In the lab, Cr (Im-3m) shows a = 2.884 Å (synthetic) and a density of 7.2 g/cm³ (bcc). According to DFT (PBEsol), Cr (Im-3m) (remark: doubtful) has a cell length a of 2.811 Å, a density ρ of 7.771 g/cc, a mean NN distance of 2.435 Å and a mean separation ⟨d⟩ between chromium and its 8 closest neighbors of 2.435 Å.

When TaS2 (P-3m1) is measured, a = 3.365 Å (1T) and the density is 7.16 g/cm³ (1s, x-ray). At the PBE+D3(BJ) level, 1T-TaS2 (P-3m1) shows a cell length a of 3.328 Å, a c-axis length of 5.777 Å, a density ρ of 7.344 g/cc, a mean NN distance of 2.467 Å and a mean interlayer distance of 5.777 Å.

At the DFT (PBE) level, InGaAlAs3 (P3m1) shows a cell length a of 4.163 Å, a c-axis length of 10.22 Å, a density ρ of 4.722 g/cc, a mean NN distance of 2.515 Å and a smallest interatomic separation of 2.469 Å.

At the DFT (PBE) level, Se substituting for N (next to 3 Hf and 3 Zr) in Hf2Zr2CN3 (R3m) (1 in 12) shows a cell length a of 3.293 Å, a c-axis length of 32.31 Å, an avg. dopant–NN distance (6 neighbors) of 2.544 Å and an atomic volume change ΔΩ/Ω0 of 4.093 %.

According to DFT (PBEsol), P substituting for Si (site 8 of 10) in Sn2GeSi5 (Cm) (1 in 30) has a cell length a of 7.046 Å, a b-axis length of 4.069 Å, a c-axis length of 26.56 Å, an avg. dopant–NN distance (4 neighbors) of 2.490 Å and an atomic volume change ΔΩ/Ω0 of 0.046 %.

According to DFT (PBEsol), In_Sn (site 2 of 2) in rhombohedral Sn2CdZnO6 (R3, rhombohedral) (sublattice concentration 1/8) has a cell length a of 5.418 Å, a c-axis length of 14.35 Å, an avg. dopant–NN distance (6 neighbors) of 2.173 Å and an atomic volume change ΔΩ/Ω0 of 0.073 %.

At the DFT (PBE) level, P_Te in tetragonal ZnMgTe2 (P-4m2, tetragonal) (sublattice concentration 1/16) shows a cell length a of 4.437 Å, a c-axis length of 6.352 Å, an avg. dopant–NN distance (4 neighbors) of 2.423 Å and an atomic volume change ΔΩ/Ω0 of -2.184 %.

According to DFT (PBEsol), C_N (site 2 of 5) in orthorhombic AlSc3YN5 (Imm2, orthorhombic) (10% C-doped) has a cell length a of 3.179 Å, a b-axis length of 4.518 Å, a c-axis length of 15.96 Å, an avg. dopant–NN distance (6 neighbors) of 2.295 Å and an atomic volume change ΔΩ/Ω0 of 0.851 %.